Calculated properties

compound, symmetry, method, mixing enthalpy with respect to I-4m2 Mg2Hg3S4Se and I-4m2 Mg2Hg3Te4Se [meV/atom]
monoclinic Hg6Mg4Te5S3Se2, "C2, No. 5", PBEsol, 32.49
Mg4Hg6Te3S5Se2, C2, PBEsol, 25.30